Computed values

According to r2SCAN+rVV10, magnesium metaphosphate (MgP₂O₆) (P4₃2₁2, No. 96) has a V/N of 12.9 A^3/atom.
According to HSE06, wurtzite-stannite CZTS has a calculated smallest valence-to-conduction band separation at the same k-point of 1.22 eV.